Calculated properties

When Ta substituting for Al at the Σ5 (310)[001] symmetric tilt grain boundary in CsCl-type NiAl (3.86 solute atoms per nm²) is calculated with PBEsol + Landauer transport (remark: the same calculation in r2SCAN missed its lab check on pure metals' clean boundaries; the solute changed the boundary's structure; may not be converged), the solute-induced increase in specific grain boundary resistance is 0.287 fΩ m², the resistance-area product is 0.843 fΩ m², the mean probability of electron backscattering at the interface is 45.9 % and the specific Landauer conductance (per unit area) is 0.5446 ×10¹⁵ S/m².

When Cl solute at the bcc Mo Σ13 (510)[001] STGB (occupying Mo lattice sites, 1.32 solutes per nm²) is calculated with r2SCAN + Landauer transport (remark: this method missed its lab check on pure metals' clean boundaries; may not be converged), the solute-induced increase in specific grain boundary resistance is 0.172 fΩ m², the resistance-area product is 0.760 fΩ m², the mean probability of electron backscattering at the interface is 48.4 % and the specific Landauer conductance (per unit area) is 0.6365 ×10¹⁵ S/m².

We ran PBEsol + spin-orbit coupling + Landauer transport on N solute at the Ir Σ5(210)[001] STGB (fcc) (interstitial dopant, areal concentration 1.21×10¹⁸ m⁻²) (remark: the same calculation in r2SCAN missed its lab check on pure metals' clean boundaries; may not be converged) and found that its solute-induced increase in specific grain boundary resistance is 0.050 fΩ m², its resistance-area product is 0.549 fΩ m², its mean probability of electron backscattering at the interface is 51.8 % and its specific Landauer conductance (per unit area) is 0.9431 ×10¹⁵ S/m².

We ran PBEsol + Landauer transport on Co substituting for Cu at the (211) twin boundary in θ-CuAl2 (GB solute coverage = 1.36 atoms nm⁻²) (remark: the same calculation in r2SCAN missed its lab check on pure metals' clean boundaries; may include another fault beside the boundary; may not be converged) and found that its solute-induced increase in specific grain boundary resistance is 0.040 fΩ m², its resistance-area product is 0.907 fΩ m², its mean probability of electron backscattering at the interface is 47.2 % and its specific Landauer conductance (per unit area) is 0.5206 ×10¹⁵ S/m².

We ran r2SCAN + Landauer transport on Cl at the Σ3(112)[1-10] symmetric tilt GB in fcc Cu (occupying Cu lattice sites, 1.6 solutes per nm²) (remark: this method missed its lab check on pure metals' clean boundaries; may not be converged) and found that its solute-induced increase in specific grain boundary resistance is 0.252 fΩ m², its resistance-area product is 0.357 fΩ m², its mean probability of electron backscattering at the interface is 28.7 % and its specific Landauer conductance (per unit area) is 0.8035 ×10¹⁵ S/m².

When P at the Σ7 (321)[-111] symmetric tilt grain boundary in fcc Rh (interstitial, 1.23 solute atoms per nm²) is calculated with PBEsol + Landauer transport (remark: the same calculation in r2SCAN missed its lab check on pure metals' clean boundaries; may not be converged), the solute-induced increase in specific grain boundary resistance is -0.020 fΩ m², the resistance-area product is 0.487 fΩ m², the mean probability of electron backscattering at the interface is 52.8 % and the specific Landauer conductance (per unit area) is 1.084 ×10¹⁵ S/m².

We ran LAK + Landauer transport on Cu at the symmetric tilt GB in hcp Ru with boundary plane (10-13) and tilt axis [1-210] (occupying Ru lattice sites, 1.5 solutes per nm²) (remark: the same calculation in r2SCAN missed its lab check on pure metals' clean boundaries; may not be converged) and found that its solute-induced increase in specific grain boundary resistance is 0.059 fΩ m², its resistance-area product is 0.377 fΩ m², its mean probability of electron backscattering at the interface is 40.1 % and its specific Landauer conductance (per unit area) is 1.063 ×10¹⁵ S/m².

We ran r2SCAN + Landauer transport on substitutional S on the Al site at the Σ5(210)[001] symmetric tilt grain boundary of CsCl-type RuAl (GB solute coverage = 0.84 atoms nm⁻²) (remark: this method missed its lab check on pure metals' clean boundaries; may not be converged) and found that its solute-induced increase in specific grain boundary resistance is 0.25 fΩ m², its resistance-area product is 2.06 fΩ m², its mean probability of electron backscattering at the interface is 73.3 % and its specific Landauer conductance (per unit area) is 0.3565 ×10¹⁵ S/m².